DFT results

| formula | symmetry | system | theory | remark | isotropic hyperfine coupling constant of ⁶⁷Zn [MHz] | Zn-67 anisotropic HFCC A_dip (A∥ = A_iso + 2A_dip) [MHz] |
|---|---|---|---|---|---|---|
| zincite (ZnO) | - | N_O defect, charge +2, spin 1/2, about Cs symmetry, nucleus: Zn with 4 O at 1.92 to 2.00 Å, 2.68 Å from the atom with the most spin | r²SCAN on HSE06 geometries | this charge is never the stable one; the isotropic part lacks core polarization | -6.35 | -0.58 |
| InGaZnO4 | P2/m, monoclinic | Ag_Ga defect, Ga and Zn ordered in rows, charge -1, spin 1/2, about Cs symmetry, nucleus: Zn with 5 O at 2.00 to 2.13 Å, 3.12 Å from the atom with the most spin, mean of 2 alike | DFT-HSE06 | the isotropic part lacks core polarization | -4.71 | 0.11 |